Simulation summary

monoclinic In6Al2N7P (Cm, #8) / DFT (PBE) / mean distance from the P site to its 4 nearest neighbours: 2.440 Å
Ga2Al3P5 (C2) / DFT (PBEsol) / mean distance from the P site to its 4 nearest neighbours: 2.364 Å
thortveitite-type zinc diphosphate / DFT (PBE) / mean distance from the P site to its 4 nearest neighbours: 1.560 Å
monoclinic KCrP2O7 (C2, #5) / DFT (PBEsol) / mean distance from the P site to its 4 nearest neighbours: 1.555 Å